First-principles data

Compound & Symmetry & Functional & Result & experimental value \\
\hline
BaIr6B3 & P-6m2 & r2SCAN & crystal density 14.15 g/cm^3; decomposition energy (negative if stable) 245 meV per atom; cohesive energy per atom 6.46 eV/atom; total DOS at the Fermi energy 0.62 per eV per atom & - \\
A15 Mo3Ge & - & r2SCAN & crystal density 9.96 g/cm^3; decomposition energy (negative if stable) -85 meV per atom; cohesive energy per atom 5.35 eV/atom; total DOS at the Fermi energy 0.46 per eV per atom & density = 9.7 g/cm³ (cubic) \\
La4N2S3 & Pnnm & r2SCAN & crystal density 5.25 g/cm^3; decomposition energy (negative if stable) -50 meV per atom; cohesive energy per atom 6.01 eV/atom & - \\
HfZr2O3 & P-62m & r2SCAN & crystal density 8.86 g/cm^3; cohesive energy per atom 7.26 eV/atom; total DOS at the Fermi energy 0.03 per eV per atom & - \\
MoPoO6 & R-3 & r2SCAN+U & crystal density 6.49 g/cm^3; decomposition energy (negative if stable) 238 meV per atom & - \\
Cs2BaKrO2 & R-3m & rev-vdW-DF2 & crystal density 4.68 g/cm^3; decomposition energy (negative if stable) 8 meV per atom & - \\
CaWO4 & I41/a & r2SCAN & crystal density 6.14 g/cm^3; decomposition energy (negative if stable) -135 meV per atom; cohesive energy per atom 6.44 eV/atom & density = 6.06 g/cm³ (phosphor) \\
Pb7HgI16 & C2/m & rev-vdW-DF2 & crystal density 6.07 g/cm^3; decomposition energy (negative if stable) 9 meV per atom & - \\
LaReSi & P4/nmm & r2SCAN & crystal density 9.05 g/cm^3; decomposition energy (negative if stable) 141 meV per atom; cohesive energy per atom 5.76 eV/atom; total DOS at the Fermi energy 0.75 per eV per atom & - \\
ZrNi2Si2 & I4/mmm & r2SCAN & crystal density 6.48 g/cm^3; decomposition energy (negative if stable) -43 meV per atom; cohesive energy per atom 5.71 eV/atom; total DOS at the Fermi energy 0.51 per eV per atom & - \\
BH2 & I41 & r2SCAN+rVV10 & crystal density 1.00 g/cm^3; cohesive energy per atom 3.55 eV/atom & - \\
YScAu2 & Fm-3m & r2SCAN+rVV10 & crystal density 10.43 g/cm^3; decomposition energy (negative if stable) 44 meV per atom; cohesive energy per atom 4.89 eV/atom; total DOS at the Fermi energy 0.53 per eV per atom & - \\
YPdCu4 & P-6m2 & r2SCAN & crystal density 8.20 g/cm^3; decomposition energy (negative if stable) 30 meV per atom; cohesive energy per atom 4.29 eV/atom; total DOS at the Fermi energy 0.54 per eV per atom & - \\
TiV2C & I4/mmm & r2SCAN+rVV10 & crystal density 5.69 g/cm^3; cohesive energy per atom 6.12 eV/atom; total DOS at the Fermi energy 0.82 per eV per atom & - \\
CsPd3Te2 & R-3m & r2SCAN+rVV10 & crystal density 5.57 g/cm^3; decomposition energy (negative if stable) 373 meV per atom; cohesive energy per atom 3.40 eV/atom; total DOS at the Fermi energy 0.42 per eV per atom & - \\
RhTeI & P3m1 & vdW-DF-cx & crystal density 7.50 g/cm^3; decomposition energy (negative if stable) 17 meV per atom; total DOS at the Fermi energy 0.27 per eV per atom & - \\